We ran HSE06@PBE on PbCa<sub>3</sub>O<sub>4</sub> (space group C2/m, monoclinic) and found that its computed minimum direct energy gap is 3.612 eV.